Al₁₁LaRu in C2/m | r²SCAN | bulk modulus 97 GPa
Al₅GaLa₂ in Amm2 | r²SCAN | bulk modulus 66 GPa
Gd₆MoO₁₂ in R3̄ | r²SCAN | bulk modulus 149 GPa
Al₂CuGaIr₂Ti₃ in Amm2 | r²SCAN | bulk modulus 178 GPa
ZrRhAl5 in P4/mmm | r²SCAN | bulk modulus 123 GPa
La2IrAgZn in P21/m | r²SCAN | bulk modulus 54 GPa
AlMnO₄ in I4₁md | r²SCAN+U | bulk modulus 222 GPa
Cu₆S₈TaTi in P4̄m2 | r²SCAN | bulk modulus 40 GPa
kroehnkite Na₂Cu(SO₄)₂·2H₂O | r²SCAN | bulk modulus 46 GPa
CoO₅Sn₂ in Cmcm | r²SCAN+U | bulk modulus 162 GPa
skippenite (Bi₂Se₂Te) in R3̄m | r²SCAN+rVV10 | bulk modulus 33 GPa
C8H20Cl4N2Pb in P21/c | r²SCAN+rVV10 | bulk modulus 16 GPa